First-principles data

fluorite-type PtSn2 [Fm-3m], +3% uniaxial strain along [111], other dimensions held; DFT-PBEsol; phonon-limited resistivity at 300 K: 13.0 μΩ cm
B2 PdIn; DFT-r2SCAN; phonon-limited resistivity at 300 K: 10.6 μΩ cm
TiNbMoRu [F$\bar{4}$3m, #216]; DFT-PBEsol; phonon-limited resistivity at 300 K: 16.1 μΩ cm
TiRhAl$_{2}$ [P3m1, #156]; DFT-PBEsol (remark: doubtful); phonon-limited resistivity at 300 K: 103.9 μΩ cm
ZrW2 [Fd-3m]; DFT-r2SCAN; phonon-limited resistivity at 300 K: 11.5 μΩ cm
AgSn [P$\bar{3}$m1, #164], lattice parameters set to AgAl values; DFT-PBEsol (remark: doubtful); phonon-limited resistivity at 300 K: 4.3 μΩ cm
AlB2-type TaB$_{2}$ [P6/mmm, #191], at 4 GPa; DFT-PBEsol; phonon-limited resistivity at 300 K: 8.8 μΩ cm; vs experiment: TaB2 (hexagonal, P6/mmm) at ambient pressure: resistivity 37.4 μΩ cm
α-Ti [P6$_{3}$/mmc, #194], at 9 GPa; DFT-PBEsol; phonon-limited resistivity at 300 K: 45.8 μΩ cm; vs experiment: Ti (P63/mmc) at ambient pressure: resistivity 42 μΩ cm (bulk)
HfNbC$_{2}$ [I4$_{1}$/amd, #141], lattice parameters set to HfZrC$_{2}$ values; DFT-PBEsol; phonon-limited resistivity at 300 K: 36.4 μΩ cm
AlB2-type ScB$_{2}$, sheared by +1.5% between the [11$\bar{2}$0] and [1$\bar{1}$00] axes; DFT-r2SCAN; phonon-limited resistivity at 300 K: 8.8 μΩ cm; vs experiment: unstrained ScB2 (P6/mmm): resistivity 55 μΩ cm (293 K, approximate, read from a figure)
B2 MgY [Pm$\bar{3}$m, #221], ε_[110] = +2.4%, uniaxial; DFT-r2SCAN; phonon-limited resistivity at 300 K: 32.2 μΩ cm
fcc Ir [Fm$\bar{3}$m, #225]; DFT-r2SCAN; phonon-limited resistivity at 300 K: 4.7 μΩ cm; vs experiment: resistivity 5.3 μΩ cm (293 K)
Cu [Fm$\bar{3}$m, #225]; DFT-r2SCAN; phonon-limited resistivity at 300 K: 1.7 μΩ cm; vs experiment: resistivity 1.673 μΩ cm (293 K)
Mo$_{2}$NbCN$_{2}$ [P3m1, #156]; DFT-PBEsol; phonon-limited resistivity at 300 K: 26.6 μΩ cm
YAuSn [P6$_{3}$mc, #186]; DFT-PBEsol (remark: doubtful); phonon-limited resistivity at 300 K: 43.5 μΩ cm
bct In, biaxially strained by +0.5% in the (110) plane; DFT-r2SCAN; phonon-limited resistivity at 300 K: 10.3 μΩ cm; vs experiment: unstrained In (I4/mmm): resistivity 8.2 μΩ cm (273 K)